Calculated properties

A surface Zr atom (bonded to 6 O; 1.3 Å below the adsorbate-free surface's top heavy atom) beside intact adsorbed GaMe3 on hydroxylated (-111) surface of monoclinic ZrO2 with 4.5 bridging OH groups per nm² (adsorption density 0.75 nm⁻²) was studied in r2SCAN ΔSCF on r2SCAN+rVV10 geometries (remark: its lab check passed, but had no case like this; its calibration, in a metal, may not carry over; a bond of the surface opens; less sure, as electrons probably drifted into a level that the hole pulls down; less sure for a transition metal in a compound), where its Zr 3d5/2 binding energy (referenced to the vacuum level of the adsorbate-free surface, calibrated to one measured line) equals 186.46 eV.